Calculations on rhombohedral Ga₂Y₂Sc₃N₇ in R3m (P = 6 GPa) with HSE06 hybrid DFT yield a calculated smallest direct gap of 2.046 eV.

With MACE-MPA-0 (machine-learned potential), we obtain for tetragonal CuLu₂O₄ in I4/mmm (remark: without LO-TO splitting) a highest optical phonon frequency at Γ of 631 cm⁻¹.

With r2SCAN+SOC, we obtain for rocksaline WMgN₂ a calculated bandgap energy of 1.18 eV.

Calculations on tetragonal AlSc₂CSn in P4/mmm with LAK yield a volume per atom of 17.5 Å3/atom.

With r2SCAN meta-GGA, we obtain for monoclinic Sn₂NiCuAg₄ in Pm (+1% [100] uniaxial strain, lateral dimensions fixed) a D(E) averaged from about 0.2 eV below to about 0.2 eV above EF of 0.338 states/eV per atom.

Calculations on monoclinic C₈H₈N₂O₂ in C2/c (P = 1.5 GPa) with r2SCAN+D3(BJ) yield a longest C bond length in the first coordination shell of 1.449 Å and a ΔV/V0 of -7.894 %.

With DFT-LDA, we obtain for orthorhombic VHf₂TiO₈ in C222 a D(E) averaged from about 0.4 eV below to about 0.4 eV above EF of 0.301 states/eV per atom, a spin polarization near the Fermi level of 82.27 % and a largest local magnetic moment (spin contribution) of 0.872 μB.

Calculations on tetragonal Cu₅Ti₃ in P4/mmm with EAM (force field) (remark: doubtful: it relaxed to a cell whose proportions differ from the given one's by over 8%; without LO-TO splitting) yield a highest optical phonon frequency at Γ of 258 cm⁻¹.

With r2SCAN meta-GGA, we obtain for orthorhombic Cr₂W₃Ta₃ in Immm a D(E) averaged from about 0.2 eV below to about 0.2 eV above EF of 0.535 states/eV per atom.

Calculations on HfH2Se2 in C2/m with rev-vdW-DF2 yield a lowest Γ-point phonon frequency excluding acoustic modes (imaginary reported as negative) of 92.20 cm⁻¹.

Calculations on monoclinic Ti₃ZrS₈ in C2/m with PET-MAD-S 1.6+D3(BJ) (machine-learned potential) yield an energy relative to the R-3m ordering of -0.211 meV/atom.

With r2SCAN meta-GGA, we obtain for cubic FeMg₂H₆ in Fm-3m (shear strain of +4.5% between the [110] and [001] directions) a strain energy of 2.903 meV/atom and a τ of 2.899 GPa.

With r2SCAN+D3(BJ), we obtain for monoclinic AlIn₃P₃As in Cm (ε_biax = -1.2% in the (010) plane) an electron effective mass of 0.11 m0.

With MACE-MPA-0+D3(BJ) (machine-learned potential), we obtain for monoclinic C₇H₈N₄Te in P2₁ (ε_biax = -1% in the (010) plane) a volume per atom of 11.3 Å3/atom.

Calculations on PbB2ZrO6 in R-3 with LAK yield a harmonic mean of the directional hole effective masses of 2.256 m0.

Calculations on monoclinic Ag₂SiS₃ in P2₁/c (+3% [010] uniaxial strain, lateral dimensions fixed) with r2SCAN meta-GGA yield an average nearest-neighbor distance of 2.268 Å, a shortest Si nearest-neighbour distance of 2.098 Å and a longest Si bond length in the first coordination shell of 2.185 Å.